[HSE06 on r²SCAN+rVV10 geometries] Be substituting for Al at the 180° domain wall on (21-30) in wurtzite AlN, IDB*-type boundary kinked every 2½ cells, advancing by displacement of its kinks, defect in the -1 charge state, 82 Å² of wall per defect (remark: not checked against measurements): domain-wall motion barrier without the defect, for the same wall area = 1.011 eV
[r²SCAN on r²SCAN+rVV10 geometries] 180° (11-20) domain wall in wurtzite AlN containing a V_Al–O_N defect complex, armchair inversion domain wall kept flat as it moves, net defect charge -2, positions (0.333, 0.667, 0) and (0.333, 0.667, -0.5) in the non-polar parent unit cell, 107 Å² of wall per defect pair (remark: not checked against measurements): domain-wall motion barrier without the defect, for the same wall area = 2.048 eV
[PBEsol on r²SCAN+rVV10 geometries] Gd dopant on the Hf site at the 180° (010) domain wall in orthorhombic Pca2_1 Hf0.5Zr0.5O2, wall propagation with O ions staying in their original cation tetrahedra, tetragonal pattern conserved, in-register polar layers, layer-by-layer cation alternation along the c axis, defect in charge state -1 at (0, 0, 0) of the nonpolar parent phase's cell, 1 defect per 53 Å² of domain wall (remark: not checked against measurements): domain-wall motion barrier without the defect, for the same wall area = 0.127 eV
[HSE06 on r²SCAN+rVV10 geometries] paired La_Hf and V_O at the 180° DW on (010) in o-Hf0.5Zr0.5O2 (Pca2_1), Pbca-type DW (tetragonal-mode reversal, no polar-layer shift), alternating (001) cation planes, charge state +1, complex at (0, 0, 0) and (-0.25, -0.25, -0.25) of the nonpolar parent, 3-coordinate O site, 53 Å² of DW per complex, DW migration with O crossing the cation plane (remark: not checked against measurements): domain-wall motion barrier without the defect, for the same wall area = 0.849 eV
[r²SCAN on r²SCAN+rVV10 geometries] N dopant on the O site at the 180° (100) domain wall in orthorhombic Pca2_1 Hf0.5Zr0.5O2, DW with no tetragonal-mode reversal or polar-layer shift, alternating (001) cation planes, charge state -1, 4-coordinate O site at (0.25, 0.25, 0.25) of the nonpolar parent, 51 Å² of DW per defect, DW migration with O kept inside its cation tetrahedron (remark: not checked against measurements; depends on the cell's width): domain-wall motion barrier without the defect, for the same wall area = 0.292 eV
[LDA on r²SCAN+rVV10 geometries] Ta substituting for Ga at the 180° domain wall on (21-30) in wurtzite GaN, IDB*-type boundary kinked every 2½ cells, advancing by displacement of its kinks, defect in the +2 charge state, 87 Å² of wall per defect (remark: not checked against measurements): domain-wall motion barrier without the defect, for the same wall area = 1.146 eV
[PBEsol on r²SCAN+rVV10 geometries] a proton bound to O at the 180° domain wall on (100) in polar orthorhombic (Pca21) Hf0.5Zr0.5O2, with the tetragonal pattern kept and the polar layers in register, cations ordered in planes that alternate along c, charge +1, defect at (0.25, 0.25, 0.25) of the non-polar parent's cell, 4-fold O site, one defect per 51 Å² of wall, wall moving with oxygen staying in its cation tetrahedron (remark: not checked against measurements; depends on the cell's width): domain-wall motion barrier without the defect, for the same wall area = 0.294 eV
[PBEsol on r²SCAN+rVV10 geometries] N-on-O substitutional defect at the 180° ferroelectric domain wall parallel to (11-20) in R3c LiNbO3, Y wall, defect charge -1, fractional position (0.25, 0.625, 0.875) in the non-polar parent's rhombohedral cell, areal density one defect per 82 Å² (remark: not checked against measurements): domain-wall motion barrier without the defect, for the same wall area = 0.172 eV